Simulation summary

When the gas-phase dissociative ionization e⁻ + Mo(O)HCl → MoOCl + H⁺ + 2 e⁻ is calculated with B2GP-PLYP-D3(BJ)//ωB97X-D3(BJ) (remark: not checked against measurements), the thermochemical threshold at 0 K is 16.45 eV.
When the gas-phase dissociative electron attachment e⁻ + ZnCl(NMe2) → ZnCl⁻ + NMe2 is calculated with ωB97M-V//ωB97X-D3(BJ) (remark: not checked against measurements), the thermochemical threshold at 0 K is 0.66 eV.
We ran B2GP-PLYP-D3(BJ)//ωB97X-D3(BJ) on the reaction SiH<sub>2</sub>I<sub>2</sub>(g) + e⁻ → SiHI<sub>2</sub>⁻(g) + H(g) (remark: not checked against measurements) and found that its thermochemical threshold at 0 K is 0.88 eV.
We ran B2GP-PLYP-D3(BJ)//ωB97X-D3(BJ) on the gas-phase dissociative ionization e⁻ + RuF(NH2) → Ru(NH2) + F⁺ + 2 e⁻ (remark: not checked against measurements) and found that its thermochemical threshold at 0 K is 22.36 eV.
We ran B2GP-PLYP-D3(BJ)//ωB97X-D3(BJ) on the gas-phase ion-pair formation e⁻ + OsO3F2 → OsO2F2⁺ + O⁻ + e⁻ (remark: not checked against measurements) and found that its thermochemical threshold at 0 K is 12.89 eV.
When the electron-induced cleavage of a free HfCl<sub>4</sub>(C<sub>2</sub>H<sub>4</sub>) molecule into neutral HfCl<sub>4</sub>, the C<sub>2</sub>H<sub>4</sub>⁺ fragment ion and 2 outgoing electrons is calculated with r2SCAN-D4//ωB97X-D3(BJ) (remark: not checked against measurements), the thermochemical threshold at 0 K is 10.34 eV.
When the electron-induced dipolar dissociation of gaseous SnCl<sub>2</sub>I<sub>2</sub> into I⁻ and SnCl<sub>2</sub>I⁺ is calculated with CCSD(T)//ωB97X-D3(BJ) (remark: not checked against measurements), the thermochemical threshold at 0 K is 7.66 eV.
When Cl⁻ production by DEA to gas-phase HOCl with OH as the neutral fragment is calculated with B2GP-PLYP-D3(BJ)//ωB97X-D3(BJ) (remark: not checked against measurements), the thermochemical threshold at 0 K is -1.31 eV.